CHCCCHC adsorbed on Si-terminated C49-TiSi2(021) (axes a < c < b)
functional: RPBE//rev-vdW-DF2
remark: the same calculation in rev-vdW-DF2 missed its lab check; the surface itself rearranges
formation energy with CH4(g) and H2(g) as reference states: 8.06 eV